First-principles data

layered α-AlLiO2 | PBEsol | elastic constant C33: 257.1 GPa | elastic constant C44: 65.79 GPa | Poisson's ratio from the Hill-averaged bulk and shear moduli: 0.207 | longitudinal wave velocity of the polycrystalline aggregate: 9.271 km/s | polycrystalline shear wave velocity: 5.635 km/s | Debye temperature (elastic): 924.8 K; vs experimental value: AlLiO2 (phase not stated): Debye temperature 676 K (calorimetric, low-temperature heat capacity)
CuAu-ordered GaP0.5As0.5, -3% biaxial strain in the (001) plane | LDA | strain-induced change in total energy: 16.84 meV per atom | average in-plane stress (tensile positive): -4.420 GPa